Relaxed structures from a DFT study of a Si dangling bond (backed by three O) near the interface of SiO2 on Si0.75Ge0.25(110) strained to Si

They can include metastable forms and reference structures, such as a clean host or a free molecule. Learned potentials proposed many of the starting structures, and made any amorphous part.

A reaction's end (Ge24H9NO73Si128), relaxed in r2SCAN:
235
Lattice="10.8886 0 0 0 11.5491 0 -0.1192 0.8476 31.2664" pbc="T T T"
Si 7.934 2.164 0.633
Si 1.506 4.107 0.552
Si 7.96 6.089 0.624
Si 1.53 0.346 0.683
Si 2.86 6.045 0.681
Si 1.469 7.913 0.659
Si 2.737 9.891 0.725
Si 2.922 2.231 0.799
Si 6.686 4.14 0.836
Si 6.683 8.033 0.84
Si 8.047 9.926 0.824
Si 6.626 0.222 0.852
Si 0 0.308 2.528
Si 9.493 2.208 2.459
Si 0.014 4.128 2.458
Si 9.49 6.033 2.461
Ge 0.01 7.959 2.57
Si 9.53 9.929 2.628
Si 4.024 6.049 2.717
Si 3.995 9.911 2.71
Si 5.35 0.257 2.789
Si 4.063 2.2 2.808
Ge 5.417 4.138 2.819
Ge 5.387 7.993 2.801
Si 8.16 2.198 4.47
Si 1.278 4.163 4.494
Si 8.205 6.051 4.498
Si 1.236 0.275 4.557
Si 6.785 0.294 4.623
Si 2.661 6.048 4.606
Si 1.294 7.947 4.611
Ge 2.64 9.905 4.644
Ge 8.182 9.907 4.611
Ge 2.611 2.205 4.651
Si 6.863 4.137 4.668
Si 6.823 7.948 4.673
Si 10.848 0.247 6.521
Ge 9.463 2.171 6.485
Ge -0.024 4.152 6.5
Si 4.075 6.044 6.506
Si 9.497 6.091 6.471
Si 5.453 0.26 6.563
Ge 4.072 2.211 6.597
Si 5.467 4.147 6.559
Si 5.43 7.972 6.57
Si 10.862 7.982 6.554
Si 4.078 9.9 6.568
Si 9.509 9.891 6.587
Ge 8.12 6.062 8.426
Ge 1.342 0.267 8.479
Si 6.785 0.265 8.493
Si 2.698 2.221 8.538
Si 8.12 2.19 8.471
Si 1.331 4.106 8.484
Si 6.77 4.103 8.497
Ge 2.713 6.049 8.476
Si 1.335 7.996 8.481
Si 6.744 8.005 8.524
Si 2.735 9.874 8.506
Si 8.14 9.898 8.502
Si 9.483 2.185 10.396
Si -0.017 4.084 10.413
Si 4.071 6.082 10.432
Ge 9.538 6.06 10.403
Si 0.012 8.017 10.435
Si 9.508 9.898 10.419
Si -0.039 11.818 10.443
Ge 5.401 11.813 10.449
Si 4.008 2.2 10.472
Ge 5.412 4.123 10.463
Si 5.425 7.984 10.477
Si 4.032 9.861 10.474
Si 8.128 2.188 12.325
Si 2.675 2.184 12.401
Si 1.313 4.097 12.356
Si 6.777 4.09 12.417
Ge 8.131 6.048 12.39
Ge 2.67 6.06 12.354
Si 1.302 8.016 12.412
Si 6.74 7.988 12.431
Si 2.702 9.896 12.422
Ge 8.157 9.895 12.391
Si 1.339 11.802 12.363
Si 6.771 11.831 12.406
Si 4.051 2.166 14.311
Ge 9.514 2.21 14.258
Si 0.003 4.145 14.303
Si 5.421 4.067 14.336
Ge 4.093 6.06 14.332
Si 9.525 6.057 14.315
Si 5.414 11.82 14.328
Si -0.035 7.975 14.36
Si 5.419 8.027 14.385
Si 4.026 9.915 14.392
Si 9.48 9.861 14.381
Ge 0.011 11.776 14.352
Si 1.449 4.092 16.164
Ge 8.078 6.047 16.209
Si 2.769 2.16 16.269
Ge 8.196 2.186 16.277
Si 6.736 4.084 16.273
Si 2.722 6.028 16.266
Si 8.072 9.902 16.267
Si 1.345 11.838 16.342
Si 6.747 11.82 16.263
Ge 1.3 7.966 16.368
Si 6.688 8.011 16.372
Si 2.706 9.914 16.383
Si 0.187 4.188 18.086
Si 9.514 5.933 18.071
Si 4.102 2.172 18.222
Si 9.661 2.318 18.188
Si 5.434 4.1 18.241
Si 4.03 5.984 18.202
Si 9.394 9.96 18.184
Si 5.439 11.788 18.22
Si 5.298 7.933 18.345
Si 10.662 7.971 18.262
Si -0.047 11.799 18.265
Si 3.998 9.956 18.387
H 3.179 2.163 19.397
O 8.615 2.738 19.395
O 8.599 5.492 19.377
O 1.044 4.333 19.507
O 6.424 11.73 19.543
O 6.375 4.101 19.604
O 3.094 5.995 19.556
O 8.511 10.094 19.578
O 0.845 11.562 19.631
O 6.163 7.659 19.744
O 3.112 10.238 19.766
Si 7.954 4.115 19.946
Si 1.919 5.337 20.439
Si 0.279 7.917 20.541
Si 7.399 10.845 20.475
Si 1.766 10.636 20.589
O 1.02 6.546 21.028
O 1.061 9.252 21.051
H 9.842 7.943 21.188
Si 6.127 8.147 21.282
O 6.605 9.697 21.298
O 8.255 4.106 21.508
O 8.053 11.866 21.54
O 2.538 4.515 21.672
O 4.625 8.091 21.907
O 1.966 11.473 21.948
O 7.026 7.189 22.25
O 3.129 2.107 22.598
O 4.988 3.986 22.599
Si 3.39 3.699 22.748
Si 8.75 4.597 22.944
Si 7.705 0.826 23.034
O 9.208 6.156 23.001
O 6.583 1.977 23.057
Si 2.112 0.986 23.158
O 10.036 3.758 23.416
Si 8.119 7.266 23.464
Si 4.445 8.277 23.509
O 0.738 1.693 23.649
Si 6.106 3.404 23.636
O 8.432 8.859 23.642
O 9.062 1.342 23.716
O 3.252 9.29 23.845
O 7.419 4.333 23.852
O 7.113 11.152 23.876
H 0.625 9.257 24.015
O 5.822 8.886 24.092
Si 10.246 2.337 24.156
O 4.098 6.844 24.191
O 2.954 4.068 24.273
Si 7.208 9.649 24.41
O 2.689 11.751 24.454
O 0.868 9.813 24.759
Si 2.436 10.209 24.896
O 7.828 6.847 25.023
O 5.353 3.288 25.075
H 9.589 11.187 25.135
Si 3.902 3.821 25.574
Si 3.634 6.723 25.747
O 10.149 2.588 25.763
O 2.034 6.987 25.867
O 7.402 9.679 26.002
O 10.29 7.181 26.123
N 9.604 11.215 26.147
O 9.067 4.908 26.316
O 4.021 5.258 26.32
Si 8.812 6.504 26.273
O 2.887 9.994 26.436
H 10.034 10.333 26.403
H 10.27 11.939 26.382
H 6.768 12.179 26.404
O 3.24 2.707 26.523
O 4.437 7.883 26.528
Si 9.472 3.477 26.944
Si 0.813 7.099 26.92
Si 6.808 10.843 26.985
Si 4.1 9.296 27.261
O 5.282 10.364 27.252
O 8.148 2.817 27.617
O 8.132 7.056 27.627
O 1.344 1.359 27.835
O 0.877 5.841 27.918
O 1.023 8.384 27.865
Si 2.636 2.323 27.96
O 10.489 3.642 28.195
O 7.485 10.864 28.458
O 2.182 3.691 28.709
O 9.719 9.483 28.708
O 9.863 12.113 28.72
Si 0.798 4.523 28.822
O 3.837 8.859 28.808
O 3.726 1.525 28.854
O 7.392 4.964 28.923
Si 7.464 3.364 28.984
Si 7.425 6.564 28.986
Si 0.552 12.181 29.045
O 5.939 2.851 29.072
O 5.913 7.145 29.075
Si 0.388 9.232 29.066
Si 8.933 10.842 29.118
O 1.134 10.67 29.168
Si 4.751 7.989 29.832
Si 4.803 2.087 29.919
O 8.313 2.921 30.307
O 8.311 7.004 30.285
O 0.549 4.886 30.381
O 0.727 1.402 30.453
O 0.508 8.532 30.516
O 3.77 6.984 30.646
O 8.842 10.855 30.729
O 5.512 0.922 30.786
H 3.56 10.764 30.85
O 4.008 3.075 30.926
O 5.492 9.004 30.852
H 5.585 5.035 30.993

A reaction's end (Ge24H9NO73Si128), relaxed in r2SCAN:
235
Lattice="10.8886 0 0 0 11.5491 0 -0.1192 0.8476 31.2664" pbc="T T T"
Si 1.534 0.349 0.638
Si 1.468 4.112 0.58
Si 7.988 6.123 0.64
Si 1.492 7.917 0.61
Si 7.973 2.182 0.674
Si 2.848 6.028 0.717
Si 2.75 9.901 0.722
Si 2.895 2.263 0.82
Si 6.729 4.163 0.846
Si 6.702 8.053 0.85
Si 8.055 9.964 0.778
Si 6.639 0.276 0.896
Si 0.022 0.316 2.512
Si 9.518 2.217 2.489
Si 0.008 4.147 2.487
Si 9.502 6.057 2.477
Ge 0.025 7.98 2.533
Si 9.533 9.948 2.598
Si 4.03 6.054 2.737
Si 3.997 9.92 2.716
Si 5.359 0.26 2.821
Si 4.066 2.201 2.813
Ge 5.425 4.142 2.811
Ge 5.392 8.006 2.803
Si 8.167 2.205 4.482
Si 1.292 4.175 4.505
Si 8.206 6.064 4.502
Si 1.247 0.282 4.552
Si 6.795 0.3 4.645
Si 2.669 6.063 4.62
Si 1.299 7.961 4.592
Ge 8.194 9.915 4.597
Ge 2.62 2.214 4.659
Si 6.868 4.145 4.666
Si 6.827 7.962 4.676
Ge 2.649 9.914 4.651
Si 10.856 0.254 6.516
Ge 9.472 2.179 6.492
Ge -0.017 4.16 6.505
Si 4.085 6.055 6.515
Si 9.502 6.099 6.471
Si -0.019 7.989 6.541
Si 5.461 0.265 6.578
Ge 4.082 2.217 6.603
Si 5.474 4.155 6.559
Si 5.439 7.983 6.577
Si 4.085 9.907 6.575
Si 9.518 9.897 6.578
Ge 8.127 6.068 8.427
Ge 1.349 0.273 8.477
Si 6.794 0.27 8.502
Si 2.705 2.227 8.54
Si 8.127 2.195 8.475
Si 1.339 4.113 8.486
Si 6.778 4.109 8.496
Ge 2.721 6.056 8.48
Si 1.341 8.001 8.473
Si 6.753 8.012 8.529
Si 2.74 9.879 8.51
Si 8.15 9.903 8.496
Si 9.492 2.189 10.398
Si -0.01 4.088 10.412
Si 4.08 6.087 10.434
Ge 9.546 6.064 10.402
Si 0.02 8.02 10.428
Si 9.518 9.902 10.411
Si -0.031 11.822 10.442
Si 4.015 2.204 10.472
Ge 5.42 4.127 10.461
Si 5.433 7.989 10.482
Si 4.038 9.864 10.477
Ge 5.407 11.816 10.453
Si 8.136 2.189 12.324
Si 2.681 2.186 12.4
Si 1.32 4.1 12.353
Si 6.787 4.092 12.414
Ge 2.679 6.063 12.352
Ge 8.138 6.052 12.388
Si 1.31 8.018 12.405
Si 6.748 7.992 12.437
Si 2.708 9.899 12.425
Ge 8.166 9.898 12.382
Si 1.346 11.804 12.365
Si 6.779 11.832 12.406
Si 4.059 2.166 14.307
Ge 9.519 2.211 14.257
Si 0.007 4.146 14.296
Si 5.428 4.067 14.33
Ge 4.106 6.061 14.325
Si 9.531 6.06 14.312
Si 5.421 11.82 14.326
Si -0.026 7.977 14.352
Si 5.429 8.03 14.396
Si 4.033 9.916 14.396
Si 9.489 9.863 14.369
Ge 0.019 11.778 14.356
Si 1.459 4.088 16.147
Ge 8.074 6.047 16.199
Si 2.783 2.159 16.266
Ge 8.196 2.183 16.273
Si 6.737 4.084 16.269
Si 2.73 6.025 16.251
Si 8.083 9.903 16.252
Si 1.358 11.842 16.347
Si 6.75 11.816 16.26
Ge 1.316 7.965 16.355
Si 6.693 8.016 16.391
Si 2.717 9.918 16.388
Si 9.518 5.926 18.049
Si 0.185 4.178 18.057
Si 4.115 2.173 18.222
Si 9.663 2.311 18.179
Si 5.437 4.107 18.238
Si 4.027 5.988 18.19
Si 10.673 7.956 18.234
Si 9.427 9.953 18.15
Si 5.454 11.787 18.225
Si -0.028 11.801 18.276
Si 5.286 7.938 18.366
Si 3.997 9.966 18.403
H 3.187 2.164 19.394
O 8.623 2.745 19.386
O 8.609 5.498 19.364
O 1.045 4.317 19.474
O 3.073 6.012 19.533
O 8.534 10.068 19.535
O 6.457 11.728 19.534
O 6.384 4.111 19.596
O 0.846 11.571 19.658
O 6.086 7.644 19.798
O 3.112 10.251 19.784
Si 7.963 4.123 19.936
Si 1.903 5.332 20.407
Si 7.451 10.839 20.445
Si 0.255 7.894 20.519
Si 1.754 10.617 20.606
O 0.986 6.52 21.006
O 1.046 9.223 21.017
H 9.812 7.923 21.156
Si 6.124 8.173 21.321
O 6.669 9.695 21.278
O 8.263 4.114 21.497
O 8.149 11.863 21.484
O 2.532 4.508 21.631
O 4.659 8.224 22.025
O 1.924 11.391 22.011
O 7.01 7.185 22.272
O 3.073 2.068 22.491
O 4.972 3.926 22.531
Si 3.372 3.648 22.675
Si 7.735 0.785 22.977
O 6.649 1.973 22.959
Si 8.736 4.563 22.953
O 9.2 6.119 23.033
Si 2.108 0.96 23.164
O 9.976 3.659 23.433
Si 8.114 7.246 23.475
Si 6.104 3.363 23.56
Si 4.491 8.318 23.636
O 8.464 8.834 23.622
O 0.732 1.637 23.698
O 7.012 11.099 23.687
O 9.056 1.207 23.787
O 7.378 4.326 23.831
O 3.294 9.314 24.028
Si 10.216 2.249 24.196
O 2.936 3.975 24.208
O 4.07 6.841 24.182
O 5.884 8.859 24.289
H 0.494 9.678 24.403
Si 7.288 9.69 24.39
O 2.8 11.812 24.46
O 5.338 3.18 24.988
O 7.784 6.836 25.027
Si 2.56 10.318 25.063
O 0.981 9.973 25.174
Si 3.893 3.722 25.499
Si 3.491 6.585 25.681
O 10.093 2.536 25.794
O 1.88 6.758 25.77
H 5.394 0.763 25.856
O 7.746 9.997 25.902
O 10.216 7.203 26.106
O 3.988 5.151 26.236
O 9.035 4.895 26.329
Si 8.763 6.494 26.277
O 3.272 2.627 26.487
N 6.116 12.21 26.549
O 4.152 7.695 26.604
O 3.181 10.174 26.558
H 6.606 1.526 26.711
Si 0.744 7.079 26.877
Si 9.442 3.46 26.956
Si 6.772 10.736 26.999
O 5.649 9.625 27.242
Si 4.148 9.118 27.331
O 8.111 2.806 27.642
O 8.08 7.067 27.622
O 1.085 8.397 27.748
O 1.379 1.394 27.806
Si 2.636 2.388 27.941
O 0.704 5.912 27.984
O 10.455 3.627 28.209
O 7.571 10.944 28.382
O 2.155 3.795 28.587
O 9.916 12.074 28.585
O 9.768 9.465 28.684
Si 0.741 4.55 28.82
H 4.701 11.282 28.834
O 3.7 1.678 28.922
O 3.813 8.762 28.88
Si 7.494 3.379 29.037
O 7.548 4.975 28.991
Si 7.452 6.573 29.017
Si 0.457 9.226 28.977
Si 0.59 12.169 28.975
O 5.938 2.975 29.123
O 5.908 7.054 29.128
O 1.194 10.668 29.09
Si 8.993 10.833 29.076
H 5.053 10.899 29.353
Si 4.759 7.91 29.887
Si 4.784 2.241 29.973
O 8.331 2.873 30.341
O 8.33 7.078 30.298
O 0.715 1.364 30.41
O 0.534 4.847 30.399
O 0.606 8.521 30.428
O 3.804 6.906 30.722
O 8.86 10.888 30.684
O 5.468 1.093 30.877
O 3.972 3.248 30.944
O 5.507 8.966 30.86
H 3.593 10.773 30.868
H 5.651 5.043 30.987

A reaction's end (Ge24H9NO73Si128), relaxed in r2SCAN:
235
Lattice="10.8886 0 0 0 11.5491 0 -0.1192 0.8476 31.2664" pbc="T T T"
Si 1.515 4.112 0.544
Si 1.489 0.325 0.613
Si 7.937 2.165 0.631
Si 7.966 6.079 0.63
Si 2.877 6.043 0.697
Si 1.488 7.908 0.686
Si 2.737 9.894 0.715
Si 6.65 0.21 0.847
Si 2.898 2.207 0.764
Si 6.683 4.135 0.839
Si 6.713 8.038 0.841
Si 8.092 9.926 0.818
Si 0.007 0.304 2.505
Si 9.499 2.204 2.453
Si 0.024 4.122 2.452
Si 9.499 6.026 2.461
Ge 0.019 7.952 2.583
Si 9.545 9.925 2.637
Si 4.043 6.046 2.724
Si 3.999 9.91 2.7
Si 5.36 0.25 2.777
Si 4.045 2.179 2.782
Ge 5.408 4.117 2.814
Ge 5.402 7.997 2.796
Si 1.241 0.27 4.541
Si 8.168 2.192 4.464
Si 1.289 4.157 4.487
Si 8.204 6.041 4.491
Si 6.789 0.291 4.617
Ge 2.618 2.196 4.643
Si 2.672 6.044 4.607
Si 1.304 7.942 4.617
Ge 2.648 9.902 4.636
Ge 8.186 9.904 4.612
Si 6.862 4.125 4.66
Si 6.829 7.945 4.673
Si 10.854 0.242 6.508
Ge 9.471 2.167 6.478
Ge -0.016 4.147 6.491
Si 4.083 6.038 6.508
Si 9.499 6.083 6.463
Si 5.459 0.255 6.558
Ge 4.077 2.205 6.59
Si 5.472 4.14 6.556
Si -0.024 7.976 6.553
Si 5.435 7.968 6.569
Si 4.084 9.896 6.562
Si 9.515 9.887 6.586
Ge 8.124 6.057 8.419
Ge 1.346 0.263 8.469
Si 6.791 0.261 8.488
Si 2.703 2.216 8.53
Si 8.126 2.185 8.463
Si 1.336 4.103 8.478
Si 6.775 4.097 8.493
Ge 2.719 6.045 8.476
Si 1.339 7.991 8.479
Si 6.75 8 8.523
Si 2.739 9.87 8.499
Si 8.146 9.893 8.5
Si 9.489 2.182 10.388
Si -0.012 4.081 10.405
Si 4.076 6.079 10.434
Ge 9.543 6.056 10.394
Si 0.017 8.013 10.432
Si 9.513 9.894 10.416
Si -0.035 11.814 10.434
Ge 5.406 11.81 10.442
Si 4.012 2.196 10.465
Ge 5.417 4.119 10.46
Si 5.43 7.981 10.477
Si 4.036 9.857 10.467
Si 8.132 2.187 12.315
Si 1.318 4.096 12.348
Si 2.677 2.181 12.393
Si 6.781 4.089 12.415
Ge 8.134 6.047 12.378
Ge 2.676 6.058 12.357
Si 1.307 8.013 12.407
Si 6.743 7.985 12.434
Si 2.707 9.893 12.415
Ge 8.161 9.892 12.389
Si 1.343 11.798 12.354
Si 6.776 11.828 12.398
Ge 9.521 2.212 14.243
Si 4.055 2.166 14.302
Si 0.008 4.147 14.293
Si 5.424 4.066 14.336
Ge 4.096 6.059 14.341
Si 9.528 6.058 14.3
Ge 0.013 11.774 14.341
Si 5.416 11.819 14.318
Si -0.028 7.974 14.354
Si 5.422 8.025 14.393
Si 4.029 9.913 14.387
Si 9.482 9.857 14.38
Si 1.456 4.095 16.153
Ge 8.075 6.046 16.186
Si 6.753 11.82 16.247
Si 2.776 2.164 16.26
Ge 8.2 2.184 16.256
Si 6.739 4.082 16.273
Si 2.729 6.03 16.282
Si 8.068 9.896 16.265
Si 1.351 11.844 16.325
Ge 1.305 7.967 16.365
Si 6.681 8.006 16.39
Si 2.708 9.919 16.375
Si 9.516 5.93 18.038
Si 0.186 4.18 18.069
Si 4.108 2.177 18.214
Si 9.662 2.313 18.163
Si 4.031 5.978 18.232
Si 10.657 7.963 18.247
Si 9.399 9.962 18.174
Si -0.044 11.798 18.24
Si 5.453 11.8 18.205
Si 5.445 4.101 18.251
Si 5.279 7.945 18.375
Si 4.001 9.978 18.379
O 8.573 5.501 19.327
H 3.184 2.158 19.389
O 8.606 2.739 19.358
O 1.042 4.31 19.488
O 6.441 11.754 19.524
O 6.378 4.096 19.623
O 3.111 5.944 19.598
O 8.534 10.127 19.576
O 0.841 11.553 19.605
O 6.102 7.71 19.806
O 3.134 10.288 19.761
Si 7.967 4.119 19.924
Si 1.904 5.296 20.451
Si 0.28 7.895 20.523
Si 7.431 10.898 20.468
Si 1.761 10.63 20.568
O 0.997 6.513 21.012
O 1.102 9.215 20.981
H 9.846 7.955 21.172
Si 6.103 8.236 21.33
O 6.646 9.762 21.316
O 8.355 4.126 21.466
O 8.085 11.952 21.505
O 2.471 4.459 21.699
O 1.901 11.446 21.942
O 4.617 8.267 21.995
O 6.968 7.259 22.309
O 3.075 2.036 22.594
O 4.925 3.932 22.574
Si 3.338 3.621 22.756
Si 8.729 4.674 22.917
Si 7.748 0.89 23.01
O 9.198 6.232 22.971
Si 1.993 0.969 23.144
O 6.69 2.096 23.07
O 0.686 1.835 23.536
O 9.936 3.817 23.522
Si 8.102 7.312 23.484
Si 6.09 3.49 23.62
Si 4.44 8.378 23.603
O 7.337 4.517 23.739
O 8.42 8.9 23.668
O 9.082 1.311 23.781
O 7.102 11.203 23.794
O 3.194 9.319 23.974
Si 10.216 2.371 24.183
O 4.132 6.901 24.217
O 5.807 9.002 24.233
O 2.946 4.011 24.29
H 4.803 11.522 24.346
Si 7.24 9.746 24.424
O 2.294 11.694 24.503
N 4.783 0.846 24.852
H 0.374 8.838 24.872
O 0.686 9.743 24.903
O 7.844 6.877 25.045
Si 2.241 10.157 24.988
O 5.427 3.507 25.109
H 5.709 0.995 25.218
H 4.164 0.732 25.64
Si 3.915 3.845 25.585
Si 3.602 6.744 25.746
O 10.16 2.568 25.8
O 1.998 7.028 25.817
O 7.566 9.913 25.998
O 10.298 7.18 26.14
O 9.077 4.906 26.346
O 3.927 5.283 26.342
Si 8.815 6.5 26.288
O 2.833 10.028 26.506
O 3.313 2.722 26.574
O 4.374 7.887 26.577
H 6.84 12.25 26.711
Si 0.824 7.043 26.928
Si 9.477 3.464 26.963
Si 6.791 10.841 27.09
O 5.284 10.319 27.235
Si 4.049 9.302 27.293
O 8.138 2.815 27.618
O 8.131 7.059 27.636
O 1.373 1.324 27.797
O 0.92 5.732 27.838
O 1.061 8.277 27.928
Si 2.654 2.293 27.974
O 10.473 3.605 28.236
O 7.486 10.714 28.544
O 9.859 11.985 28.553
O 9.732 9.383 28.74
O 2.175 3.625 28.763
Si 0.802 4.478 28.83
O 3.735 1.475 28.865
O 7.362 4.964 28.913
O 3.836 8.896 28.852
Si 7.452 3.366 28.981
Si 7.417 6.563 28.991
Si 0.537 12.119 28.958
O 5.934 2.832 29.064
O 5.913 7.166 29.079
Si 0.409 9.171 29.083
O 1.139 10.619 29.125
Si 8.966 10.751 29.136
Si 4.812 2.059 29.922
Si 4.758 8.005 29.852
O 8.308 2.929 30.3
O 8.313 6.983 30.289
O 0.648 1.326 30.39
O 0.56 4.922 30.367
O 0.525 8.514 30.549
O 3.784 6.991 30.66
O 8.929 10.877 30.742
O 5.538 0.899 30.781
H 3.561 10.751 30.84
O 4.017 3.049 30.925
O 5.509 9.015 30.866
H 5.588 5.034 30.99

A reaction's end (Ge24H9NO73Si128), relaxed in r2SCAN:
235
Lattice="10.8886 0 0 0 11.5491 0 -0.1192 0.8476 31.2664" pbc="T T T"
Si 1.534 0.321 0.645
Si 1.514 4.071 0.577
Si 7.972 6.089 0.641
Si 1.47 7.887 0.609
Si 7.95 2.154 0.708
Si 2.852 6.01 0.721
Si 2.741 9.867 0.704
Si 2.93 2.202 0.808
Si 6.701 8.036 0.826
Si 8.073 9.939 0.789
Si 6.634 0.214 0.886
Si 6.704 4.133 0.858
Si 0.015 0.287 2.511
Si 9.509 2.186 2.505
Si 0.016 4.109 2.47
Si 9.502 6.021 2.468
Ge 0.029 7.942 2.547
Si 9.543 9.91 2.607
Si 4.025 6.051 2.744
Si 3.989 9.896 2.703
Si 5.349 0.237 2.807
Si 4.07 2.183 2.815
Ge 5.412 4.132 2.824
Ge 5.401 7.995 2.792
Si 1.243 0.259 4.548
Si 8.161 2.183 4.492
Si 1.289 4.153 4.498
Si 8.208 6.04 4.498
Si 6.792 0.275 4.632
Si 2.667 6.042 4.627
Si 1.297 7.937 4.603
Ge 2.645 9.89 4.643
Ge 8.195 9.892 4.598
Ge 2.615 2.192 4.653
Si 6.864 4.127 4.671
Si 6.829 7.939 4.67
Si 10.854 0.236 6.514
Ge 9.469 2.161 6.496
Ge -0.019 4.142 6.499
Si 4.083 6.036 6.519
Si 9.499 6.08 6.469
Si -0.024 7.972 6.547
Si 5.458 0.246 6.567
Ge 4.079 2.198 6.596
Si 5.471 4.136 6.562
Si 5.437 7.963 6.571
Si 4.082 9.887 6.567
Si 9.515 9.881 6.58
Ge 8.122 6.053 8.422
Ge 1.347 0.258 8.475
Si 6.79 0.255 8.495
Si 2.703 2.211 8.535
Si 8.124 2.18 8.475
Si 1.337 4.098 8.481
Si 6.774 4.093 8.499
Ge 2.718 6.042 8.482
Si 1.338 7.986 8.475
Si 6.75 7.997 8.525
Si 2.738 9.864 8.504
Si 8.146 9.889 8.496
Si 9.489 2.178 10.394
Si -0.013 4.077 10.405
Si 4.077 6.076 10.436
Ge 9.542 6.052 10.394
Si 0.016 8.009 10.428
Si 9.514 9.89 10.411
Si -0.035 11.81 10.439
Ge 5.404 11.805 10.447
Si 4.011 2.192 10.469
Ge 5.416 4.115 10.465
Si 5.429 7.978 10.479
Si 4.034 9.853 10.471
Si 8.132 2.182 12.318
Si 1.317 4.093 12.345
Si 2.676 2.178 12.396
Si 6.782 4.084 12.418
Ge 8.133 6.044 12.378
Ge 2.675 6.055 12.354
Si 1.306 8.01 12.403
Si 6.744 7.984 12.435
Si 2.703 9.89 12.418
Ge 8.163 9.89 12.382
Si 1.341 11.796 12.362
Si 6.775 11.824 12.4
Ge 9.517 2.207 14.246
Si 4.054 2.162 14.304
Si 0.004 4.143 14.285
Si 5.423 4.062 14.337
Ge 4.101 6.058 14.33
Si 9.526 6.056 14.299
Si 5.413 11.815 14.317
Si -0.029 7.971 14.35
Si 5.423 8.027 14.394
Si 4.027 9.911 14.388
Si 9.485 9.857 14.37
Ge 0.015 11.773 14.353
Si 1.458 4.089 16.135
Ge 8.062 6.05 16.178
Si 6.744 11.816 16.249
Si 2.779 2.159 16.265
Ge 8.189 2.18 16.255
Si 6.732 4.083 16.279
Si 2.73 6.024 16.261
Si 8.074 9.902 16.252
Si 1.353 11.84 16.344
Ge 1.311 7.963 16.355
Si 6.683 8.015 16.392
Si 2.711 9.915 16.381
Si 0.166 4.184 18.029
Si 9.507 5.937 18.019
Si 4.11 2.177 18.222
Si 9.656 2.309 18.154
Si 4.025 5.985 18.209
Si 10.661 7.964 18.23
Si 9.412 9.96 18.154
Si 5.446 11.792 18.212
Si 5.442 4.107 18.263
Si -0.035 11.803 18.271
Si 5.279 7.941 18.377
Si 3.992 9.971 18.394
O 8.601 2.743 19.346
O 8.58 5.508 19.319
H 3.181 2.158 19.392
O 1.017 4.332 19.448
O 8.517 10.077 19.539
O 6.443 11.734 19.524
O 6.385 4.109 19.628
O 3.068 5.997 19.55
O 0.839 11.58 19.652
O 6.08 7.669 19.814
O 3.113 10.274 19.772
Si 7.976 4.126 19.918
Si 1.871 5.331 20.398
Si 7.436 10.857 20.446
Si 0.247 7.911 20.514
Si 1.755 10.632 20.6
O 0.964 6.527 20.996
O 1.06 9.23 20.997
H 9.808 7.958 21.154
Si 6.098 8.208 21.335
O 6.652 9.727 21.299
O 8.389 4.125 21.454
O 8.127 11.889 21.476
O 2.452 4.478 21.623
O 4.618 8.268 22.009
O 1.937 11.414 21.996
O 6.966 7.234 22.318
O 3.105 2.065 22.523
O 4.921 3.966 22.471
Si 3.333 3.659 22.666
O 6.673 2.055 22.924
Si 8.736 4.63 22.926
Si 7.745 0.848 22.965
O 9.191 6.192 23.015
Si 2.104 0.968 23.164
Si 6.074 3.441 23.495
O 9.926 3.728 23.52
Si 8.087 7.284 23.506
Si 4.435 8.362 23.617
O 9.103 1.236 23.726
O 0.751 1.715 23.654
O 7.301 4.478 23.693
O 8.398 8.879 23.688
O 7.014 11.191 23.727
O 3.185 9.288 24.019
Si 10.233 2.283 24.195
O 2.894 4.023 24.194
O 4.101 6.873 24.187
O 5.796 8.968 24.275
Si 7.215 9.757 24.409
O 2.768 11.814 24.476
O 5.303 3.279 24.924
H 0.454 9.307 24.936
O 7.81 6.833 25.058
O 0.879 10.157 25.062
Si 2.487 10.32 25.055
H 7.732 2.882 25.265
Si 3.864 3.78 25.474
H 5.529 0.796 25.646
H 7.502 2.24 25.552
Si 3.558 6.666 25.704
O 10.185 2.511 25.809
O 1.957 6.941 25.799
O 7.568 10.012 25.96
O 10.265 7.122 26.132
O 3.947 5.196 26.247
O 9.043 4.846 26.347
Si 8.788 6.445 26.294
N 6.144 0.754 26.444
O 3.305 2.651 26.469
O 3.12 10.117 26.545
O 4.317 7.757 26.592
Si 0.793 7.061 26.915
Si 9.511 3.42 26.973
H 5.946 1.512 27.078
Si 6.696 10.84 27.061
Si 4.122 9.148 27.379
O 5.54 9.84 27.548
O 8.116 7.024 27.643
O 8.233 2.769 27.737
O 1.445 1.337 27.797
O 0.99 8.394 27.796
Si 2.713 2.317 27.925
O 0.921 5.851 27.956
O 10.566 3.627 28.183
O 7.552 11.122 28.396
O 9.946 12.117 28.581
O 2.259 3.692 28.657
O 9.693 9.52 28.694
O 3.813 1.54 28.827
Si 0.865 4.502 28.82
O 3.731 8.703 28.897
O 7.474 4.942 28.993
Si 7.438 6.542 29.02
Si 0.37 9.232 29.018
Si 0.618 12.165 28.975
O 6.009 2.844 29.128
Si 7.544 3.347 29.075
O 5.905 7.065 29.115
O 1.16 10.644 29.127
Si 8.972 10.923 29.081
Si 4.839 2.094 29.945
Si 4.745 7.899 29.887
O 8.325 7.025 30.302
O 0.757 1.373 30.401
O 8.378 2.901 30.399
O 0.606 4.838 30.38
O 0.506 8.518 30.465
O 3.828 6.875 30.743
O 8.861 10.962 30.691
O 5.518 0.92 30.82
O 5.494 8.966 30.847
H 3.578 10.75 30.84
O 4.01 3.076 30.926
H 5.622 4.99 31
